Calculated properties

| formula | space group | system | functional | ionization energy [eV] |
|---|---|---|---|---|
| trigonal AsGa₃Sb₂ | P3m1 | (11-20) slab, 6.3 Å film | PBEsol | 4.66 |